Relaxed structures from a DFT study of Li on Al's site in Al4Sb3As (P-43m)

They can include metastable forms and reference structures, such as a clean host or a free molecule. Learned potentials proposed many of the starting structures, and made any amorphous part.

A periodic cell (Al23As6LiSb18), relaxed in HSE06 with forces of up to 0.12 eV/Å left:
48
Lattice="-6.0351 -6.0351 6.0351 -6.0351 6.0351 6.0351 -6.0351 0 -12.0703" pbc="T T T"
Sb -9.043 -0.055 -9.033
Al -10.629 -1.504 -7.431
Al -7.519 1.434 -7.447
Sb -8.891 -3.024 -6.02
As -12.056 -0.018 -6.011
As -6.023 0.029 -6.039
Sb -9.079 3.051 -6.03
Li -10.947 -4.412 -4.921
Al -13.471 -1.516 -4.58
Al -7.409 -1.423 -4.556
Al -10.601 1.446 -4.573
Al -4.61 1.502 -4.596
Sb -3.078 -0.006 -3.073
Sb -15.062 -0.059 -2.996
Sb -9.03 -0.006 -3.013
Sb -12.062 3.044 -3.042
Sb -12.024 -3.031 -2.883
Al -13.449 1.407 -1.474
Al -7.477 1.468 -1.457
Al -10.627 4.687 -1.527
Al -4.567 -1.457 -1.441
Al -10.566 -1.431 -1.389
Sb -9.068 3.069 -0.067
Sb -9.001 -3.012 0.032
As -12.03 0.015 0.026
As -6.029 -0.007 -0.009
Al -13.584 -1.348 1.446
Al -10.582 1.488 1.45
Al -7.503 4.575 1.435
Al -7.437 -1.457 1.482
Al -4.579 1.412 1.451
Sb -15.171 0.247 2.933
Sb -12.114 -2.955 3.003
Sb -9.037 -0.008 3.018
Sb -12.042 3.011 3.042
Sb -6.05 2.975 2.977
Sb -6.025 -3.07 3.056
Al -7.519 -4.685 4.551
Al -10.606 -1.463 4.597
Al -13.501 1.444 4.599
Al -7.478 1.435 4.593
Al -4.66 4.558 4.565
As -6.124 5.946 5.947
Sb -9.025 -3.063 6.027
As -12.065 -0.021 6.044
Sb -9.078 2.968 6.044
Al -7.5 4.56 7.423
Al -10.607 1.402 7.502

A periodic cell (Al23As6LiSb18), relaxed in DD-RSH-CAM:
48
Lattice="-6.0351 -6.0351 6.0351 -6.0351 6.0351 6.0351 -6.0351 0 -12.0703" pbc="T T T"
Sb -9.039 -0.051 -9.034
Al -10.621 -1.511 -7.424
Al -7.517 1.437 -7.444
Sb -8.884 -3.031 -6.022
As -12.054 -0.024 -6.013
As -6.024 0.034 -6.033
Sb -9.08 3.05 -6.027
Li -10.931 -4.422 -4.91
Al -13.462 -1.52 -4.575
Al -7.411 -1.426 -4.564
Al -10.605 1.443 -4.576
Al -4.61 1.508 -4.597
Sb -3.078 -0.003 -3.07
Sb -15.065 -0.06 -2.997
Sb -9.037 -0.014 -3.017
Sb -12.061 3.044 -3.045
Sb -12.026 -3.039 -2.88
Al -13.45 1.409 -1.477
Al -7.479 1.46 -1.46
Al -10.632 4.694 -1.528
Al -4.571 -1.456 -1.441
Al -10.574 -1.437 -1.389
Sb -9.066 3.071 -0.071
Sb -9 -3.009 0.034
As -12.032 0.017 0.022
As -6.028 -0.004 -0.008
Al -13.585 -1.345 1.444
Al -4.573 1.413 1.449
Al -10.589 1.49 1.446
Al -7.502 4.578 1.436
Al -7.436 -1.453 1.483
Sb -15.175 0.248 2.927
Sb -12.117 -2.954 3.007
Sb -9.04 -0.001 3.015
Sb -12.043 3.012 3.041
Sb -6.05 2.974 2.976
Sb -6.029 -3.068 3.056
Al -7.515 -4.687 4.555
Al -10.606 -1.46 4.597
Al -13.505 1.446 4.596
Al -7.475 1.431 4.595
Al -4.658 4.555 4.565
Sb -9.022 -3.058 6.024
As -12.069 -0.019 6.042
Sb -9.079 2.968 6.042
As -6.114 5.947 5.955
Al -7.5 4.559 7.424
Al -10.611 1.405 7.502

A periodic cell (Al23As6LiSb18, net moment 2 μB), relaxed in DD-RSH-CAM with forces of up to 0.12 eV/Å left:
48
Lattice="-6.0351 -6.0351 6.0351 -6.0351 6.0351 6.0351 -6.0351 0 -12.0703" pbc="T T T"
Sb -9.038 -0.036 -9.044
Al -7.483 1.446 -7.491
Al -10.629 -1.469 -7.434
Sb -9.06 3.047 -6.05
As -12.06 0.023 -6.024
As -6.031 0.041 -6.037
Sb -9.023 -2.998 -5.937
Li -10.782 -4.688 -4.779
Al -13.491 -1.45 -4.607
Al -7.448 -1.408 -4.57
Al -10.608 1.475 -4.57
Al -4.598 1.493 -4.593
Sb -3.061 0.006 -3.054
Sb -6.026 -3.003 -3.001
Sb -12.032 -2.944 -2.958
Sb -15.071 -0.029 -2.975
Sb -9.038 0.022 -3.008
Sb -12.093 3.041 -3.017
Al -10.648 4.647 -1.483
Al -10.582 -1.396 -1.394
Al -4.578 -1.445 -1.441
Al -13.521 1.461 -1.411
Al -7.478 1.471 -1.442
Sb -9.021 -3.003 0.021
As -12.053 0.037 0.028
As -6.031 0.001 -0.003
Sb -9.063 3.058 -0.032
Al -13.546 -1.394 1.437
Al -4.572 1.426 1.447
Al -7.495 4.591 1.445
Al -7.451 -1.447 1.475
Al -10.603 1.486 1.464
Sb -12.089 -2.973 3.02
Sb -9.044 0.005 3.02
Sb -15.081 0.112 3.021
Sb -6.044 2.985 2.975
Sb -6.03 -3.047 3.054
Al -7.505 -4.658 4.57
Al -10.606 -1.447 4.603
Al -13.48 1.455 4.624
Al -7.483 1.455 4.586
Al -4.653 4.562 4.568
Sb -9.029 -3.039 6.029
Sb -9.09 2.975 6.036
As -6.124 5.947 5.961
As -12.054 -0.009 6.063
Al -7.51 4.557 7.426
Al -10.609 1.42 7.515

A periodic cell (Al23As6LiSb18, charge -1, atomic moments summing to 0.5 μB), relaxed in r2SCAN+rVV10 with forces of up to 0.12 eV/Å left:
48
Lattice="-6.0351 -6.0351 6.0351 -6.0351 6.0351 6.0351 -6.0351 0 -12.0703" pbc="T T T"
Sb -9.031 -0.007 -9.06
Al -7.496 1.506 -7.483
Al -10.534 -1.501 -7.441
As -12.031 -0.037 -6.022
As -6.076 0.043 -6.021
Sb -9.089 3.058 -6.027
Sb -9.021 -3.079 -5.949
Li -10.731 -4.673 -4.739
Al -7.489 -1.454 -4.607
Al -10.612 1.452 -4.58
Al -4.622 1.486 -4.603
Al -13.428 -1.517 -4.533
Sb -3.062 0.019 -3.059
Sb -12.072 3.049 -3.057
Sb -11.959 -3.078 -2.953
Sb -6.04 -3.004 -3
Sb -15.046 -0.024 -3.003
Sb -9.057 -0.015 -3.006
Al -4.572 -1.45 -1.456
Al -7.495 1.46 -1.462
Al -10.682 4.651 -1.458
Al -10.644 -1.433 -1.407
Al -13.512 1.516 -1.448
Sb -9.036 -2.979 0.041
As -6.029 0.011 -0.02
As -12.066 0.053 0.008
Sb -9.079 3.047 -0.029
Al -13.565 -1.355 1.434
Al -4.56 1.428 1.42
Al -7.5 4.586 1.444
Al -7.443 -1.435 1.476
Al -10.623 1.47 1.468
Sb -12.104 -2.962 3.012
Sb -6.006 -3.024 3.039
Sb -9.038 0.015 3.027
Sb -6.033 2.978 2.968
Sb -15.089 0.096 3.088
Al -4.646 4.582 4.548
Al -7.483 -4.64 4.555
Al -10.598 -1.45 4.602
Al -7.442 1.429 4.609
Al -13.489 1.473 4.652
As -6.106 5.965 5.935
Sb -9.008 -3.029 6.03
Sb -9.07 2.979 6.029
As -12.052 -0.012 6.065
Al -7.492 4.592 7.407
Al -10.599 1.42 7.511
